Calculations on monoclinic CoNi₂Fe₃ in C2/m, monoclinic with SevenNet-0 (machine-learned potential) (remark: doubtful: the cell and its end members may not have kept one structure) yield a NiFe–CoFe mixing energy (P4/mmm endmembers as reference) of 14.85 meV per atom.